Simulation summary

Formula  Theory  Remark  Result
individual tantalum atom adsorbed on the (111) surface of aluminum under an equibiaxial compressive strain of 3%  RPBE  not checked against measurements; the adatom is metastable, as it's lower once it enters or rearranges the surface  activation energy for adatom hopping along the easiest direction 0.577 eV
a single Fe adatom on monolayer 1T-ZrS2  DFT (PBEsol)  the same calculation in r2SCAN+rVV10 missed its lab check on barriers  activation energy for adatom hopping along the easiest direction 1.468 eV
a single Co adatom on Ta(110) with Ru in a quarter of its top layer  DFT (PBEsol)  not checked against measurements; the added element's arrangement is assumed  activation energy for adatom hopping along the easiest direction 0.726 eV
a single Sn adatom on W(211)  RPBE  the same calculation in r2SCAN+rVV10 missed its lab check on barriers  activation energy for adatom hopping along the easiest direction 0.301 eV; hopping diffusion barrier along the second easiest direction 1.308 eV
a single Co adatom on Mo(110) with Au in a quarter of its top layer  DFT (PBEsol)  not checked against measurements; functionals disagree on its spin; the added element's arrangement is assumed  activation energy for adatom hopping along the easiest direction 1.098 eV; activation energy for adatom exchange with a surface atom 0.654 eV
S monomer on Rh(111)  RPBE  the same calculation in r2SCAN+rVV10 missed its lab check on barriers  activation energy for adatom hopping along the easiest direction 0.472 eV
a single W adatom on two layers of pseudomorphic Pd on Cu(100)  RPBE  not checked against measurements; the adatom is metastable, as it's lower once it enters or rearranges the surface; it may sink or react before it hops; the adatom is partly embedded, or the surface buckles under it; the added element's arrangement is assumed  activation energy for adatom hopping along the easiest direction 0.678 eV
Zn monomer on Os(0001)  r²SCAN+rVV10  this method missed its lab check on barriers  activation energy for adatom hopping along the easiest direction 0.137 eV
a single Al adatom on monolayer MoSe2  r²SCAN+rVV10  this method missed its lab check on barriers  activation energy for adatom hopping along the easiest direction 0.236 eV
Zn/Ge(100)-p(2×2) (single adatom, clean surface with buckled dimers)  DFT (PBEsol)  the same calculation in r2SCAN+rVV10 missed its lab check on barriers  activation energy for adatom hopping along the easiest direction 0.364 eV; hopping diffusion barrier along the second easiest direction 0.628 eV
Cr adatom on bare AlN(101̄0)  HSE06//r²SCAN+rVV10  the same calculation in r2SCAN+rVV10 missed its lab check on barriers; assumes that the spin changes freely along the path  activation energy for adatom hopping along the easiest direction 0.307 eV; hopping diffusion barrier along the second easiest direction 1.019 eV
individual molybdenum atom adsorbed on the (0001) surface of titanium under an equibiaxial compressive strain of 3%  DFT (PBEsol)  not checked against measurements; a lower route may have been missed; probably depends on the cell's size; the program warned about an electronic state; functionals disagree on its spin; the clean slab's structure differs between functionals  activation energy for adatom hopping along the easiest direction 0.276 eV
Co monomer on a monolayer of Pt strained pseudomorphically to Ir(111)  r²SCAN+rVV10  not checked against measurements; the added element's arrangement is assumed  activation energy for adatom hopping along the easiest direction 0.127 eV
Ge monomer on Hf(0001)  r²SCAN+rVV10  this method missed its lab check on barriers; the slab's magnetism may be an artefact  activation energy for adatom hopping along the easiest direction 0.321 eV
single Co adatom on Ru(0001) with Cu in a quarter of its top layer  r²SCAN+rVV10  not checked against measurements; the slab's magnetism may be an artefact; the added element's arrangement is assumed  activation energy for adatom hopping along the easiest direction 0.412 eV
Ge/H/Si(100)-(2×1) (single Ge adatom, one H per dimer atom)  r²SCAN+rVV10  this method missed its lab check on barriers  activation energy for adatom hopping along the easiest direction 1.155 eV; hopping diffusion barrier along the second easiest direction 1.299 eV
a single Pt adatom on Nb(110)  DFT (PBEsol)  the same calculation in r2SCAN+rVV10 missed its lab check on barriers  activation energy for adatom hopping along the easiest direction 0.575 eV
O adatom on bare TaC(100)  RPBE  the same calculation in r2SCAN+rVV10 missed its lab check on barriers  activation energy for adatom hopping along the easiest direction 1.402 eV
a single Ga adatom on monolayer MoS2  HSE06//r²SCAN+rVV10  the same calculation in r2SCAN+rVV10 missed its lab check on barriers  activation energy for adatom hopping along the easiest direction 0.234 eV
individual tungsten atom adsorbed on the (111) surface of gold under an equibiaxial compressive strain of 1.5%  r²SCAN+rVV10  not checked against measurements; the adatom is metastable, as it's lower once it enters or rearranges the surface  activation energy for adatom hopping along the easiest direction 0.062 eV; activation energy for adatom exchange with a surface atom 0.294 eV